Computed values

Within LDA, Ta2AsP (space group Imm2) is found to have a density of states N(E) averaged over approximately EF ± 0.4 eV of 0.192 states/eV per atom.
A neutral Cu self-interstitial in Th-Cu compound Th2Cu (space group I4/mcm) (24-atom cell, Th-rich) was studied in r2SCAN, where its energy of formation equals 1.64 eV.
titanium molybdenum silicide (TiMoSi2) (space group Pmn21) was studied in WC (remark: doubtful: it includes the strain energy of another functional's geometry), where its formation energy from the elements equals -0.57 eV per atom.
SnSiO4 (space group Cc) was studied in PBE, where its formation energy from the elements equals -2.04 eV per atom.
lanthanum yttrium oxide (La3YO6) (space group Pm) was studied in PBEsol, where its arithmetic mean of the Voigt and Reuss shear moduli equals 38.15 GPa, its E_Hill equals 103.8 GPa, its isotropic Poisson ratio (VRH) equals 0.361, its vL (polycrystal) equals 5.181 km/s, its aggregate shear-wave velocity VS equals 2.418 km/s and its θD^el equals 326.4 K.
Within optB88-vdW, TaNbAsP(010) (space group Imm2) (10.2 Å film) is found to have an E_vac − EF of 4.51 eV.
Ga4P2AsSb (space group P3m1) was studied in LDA (remark: doubtful: it includes the strain energy of another functional's geometry), where its formation energy from the elements equals -0.23 eV per atom.
thallium iodide (TlI) (space group I4/mmm) (under +1% of biaxial strain in the (001) plane) was studied in LDA, where its theoretical width of the largest electronic gap close to EF equals 2.058 eV and its theoretical ε(lowest unoccupied) − ε(highest occupied) equals 2.058 eV. In experiments on unstrained TlI (Cmcm), the band gap is 2.8 eV.
A neutral missing Cs atom in tetragonal CsAuCl3 perovskite (space group I4/mmm) (30-atom cell) was studied in PBEsol, where its mean outward relaxation of the nearest neighbours around the defect equals 0.036 Å and its maximum host-atom displacement equals 0.127 Å.
A neutral Se-on-W antisite defect (site 1 of 3) in niobium tungsten selenide (NbW3Se8) (space group Pmm2) (24-atom cell) was studied in PBE+D3(BJ), where its density of states N(E) averaged over approximately EF ± 0.4 eV equals 0.436 states/eV per atom.
Hf2P2S(11-20) (space group P-3m1) (3.8 Å film) was studied in PBEsol, where its E_vac − EF equals 4.53 eV.
rock-salt LuS(001) (8.0 Å film) was studied in PBEsol, where its average nearest-neighbor distance ⟨dNN⟩ equals 2.572 Å, its distance between the top and bottom atomic planes of the slab equals 5.691 Å and its closest atom–atom distance equals 2.472 Å.